Ga₂O₃ (amorphous), Ga atom (bonded to 5 O; 2.42 Å from the defect) at an O vacancy holding two H (charge +2; as one H on metal and a hydroxyl; the missing O was bonded to 3 Ga; nearest metals Ga at 1.7 Å, Ga at 2.1 Å, Ga at 2.9 Å, Ga at 3.3 Å and Ga at 3.4 Å); LAK on r2SCAN geometries (remark: such values missed their lab check; a learned potential made the glass); NQCC C_Q for Ga-71: 15.6 MHz
CH₃N(CH₃)CHC(CH₂)O on the Ni/Si-terminated NiSi(010) surface (b < a < c setting); RPBE//rev-vdW-DF2 (remark: the same calculation in rev-vdW-DF2 missed its lab check); formation energy referenced to gas-phase CH₄, H₂O, NH₃ and H₂: 5.98 eV
amorphous ZrO₂ with one added Ga atom, EF = Eg/2 above the VBM; HSE06 on r2SCAN geometries (remark: not checked against measurements; a learned potential made the glass); stable charge state q: 3 e
R3m-structured InGaZnO₄ with 4.9×10²⁰ Si atoms per cubic centimeter in place of 4% of its Ga atoms, Ga and Zn on separate crystal planes, periodically arranged neutral dopants, cell fixed to the undoped r2SCAN one, spin-orbit interaction omitted; LAK on r2SCAN geometries (remark: not checked against measurements); Fermi level position above the CBM: 0.762 eV
Ga-Zn-O in the amorphous phase (Ga:Zn at. ratio 5:1), O atom (of a hydroxyl; neighbours Ga at 1.90 Å (which has 4 O), Ga at 2.04 Å (5 O); H at 0.982 Å; 0.98 Å from the defect) at interstitial H (charge +1; as a hydroxyl; nearest metals Ga at 2.3 Å, Ga at 2.4 Å, Ga at 2.6 Å, Zn at 2.6 Å and Ga at 3.1 Å); r²SCAN (remark: not checked against measurements; a learned potential made the glass; without the cell's charged background, about 0.2 eV higher per unit of positive charge; with the core hole its sign may differ); O 1s binding energy shift in the initial-state approximation, relative to the O mean in the pristine film: 1.06 eV; change in the atom's initial-state O 1s binding energy on introducing the defect: 0.94 eV
gaseous Zr(CF3)(OMe)3, name: trimethoxo(trifluoromethyl)zirconium; ωB97M-V//ωB97X-D3(BJ) (remark: not checked against measurements; probably too low, as the hole spreads too widely); ionization energy without geometry relaxation: 9.97 eV
substitutional tungsten (W_Zn) with additional hydrogen near the a-HfO₂/a-InGaZn₄O₇ heterointerface, 2.7 Å from interface 1 on the amorphous InGaZn₄O₇ side; HISS (remark: one site in one model; a metastable level in HSE06; the glass itself may hold the carrier; includes a wider rearrangement of the stack; an unsure charge correction; its depth differs with its charge; not checked against measurements); (+4/+3) charge transition level above the a-InGaZn₄O₇ VBM: 3.20 eV
wurtzite GaN [P63mc], interstitial F next to interstitial F, charge -1, Cs symmetry, local vibrational mode: the highest of 4 found about its light atoms, in a phonon gap; PBEsol at r2SCAN's lattice (remark: its lab check passed, but had no case like this); ω_harm: 465 cm-1
adsorbate-free Mo(110), one impact of a neutral 50 eV Ar atom, 75° off-normal incidence, aimed along a line 1.83 Å from one top-layer Mo atom and 1.43 Å from another, substrate temperature 0 K, depths relative to the highest substrate atom, negative above it; r2SCAN molecular dynamics (remark: one trajectory, not a mean); projectile depth d(t = 26 fs): -3.19 Å; projectile depth d(t = 30.2 fs): -3.02 Å; projectile depth d(t = 63.9 fs): -1.88 Å; projectile depth d(t = 76.9 fs): -1.74 Å; projectile depth d(t = 89.9 fs): -1.92 Å; projectile depth d(t = 119.9 fs): -2.97 Å
interstitial H in the HfO₂/Ge(001) interface region, 3.9 Å on the Ge side of interface 1, the top Ge(001) face under HfO₂, coordinated by 1 Ge at charge +1 and by 1 Ge at charge -1; HSE (remark: one site in one model; its depth differs with its charge); total spin magnetic moment (q = +1): 0.00 Bohr magnetons; shortest bond length of the H atom, to Ge, charge state +1: 1.556 Å; IAO partial charge on H (charge state +1): -0.04 e
InGaZnO₄ quenched into the amorphous state at 3 K ps⁻¹, In atom (bonded to 6 O; 3.01 Å from the defect) at interstitial H (charge +1; as a hydroxyl; nearest metals Zn at 2.3 Å, Zn at 2.4 Å, Zn at 2.5 Å, Ga at 2.6 Å and In at 2.9 Å); r²SCAN (remark: such values missed their lab check, which had only other elements; a learned potential made the glass; includes a lasting rearrangement of the glass); ¹¹⁵In quadrupole coupling C_Q (eQV_zz/h): 179 MHz; electric-field-gradient (EFG) asymmetry η: 0.74
gaseous AlF2Cl, name: chlorodifluoroaluminium; binary-encounter-Bethe (BEB) theory on G0W0 levels//ωB97X-D3(BJ) (remark: not checked against measurements); E(σ_max) for electron-impact ionization: 88 eV